DFT results

Compound	System	Theory	Remark	Activation energy from the adsorbed state [eV]	Transition-state energy relative to the separated reactants [eV]	Energy barrier for the back reaction from the adsorbed product complex [eV]
α-cristobalite SiO$_{2}$(101) surface with 4.9 single silanols/nm²	etch step (*O)3SiF + HF(g) + H2O(g) → (*O)2SiF2 + *OH + H2O(g) (HF breaking the Si-O back bond, with H2O as the proton's relay; biaxially strained by -2%), simulation cell of 1.57 nm²	rev-vdW-DF2//r2SCAN+rVV10	r2SCAN+rVV10 missed its lab check on barriers	1.33	0.07	0.42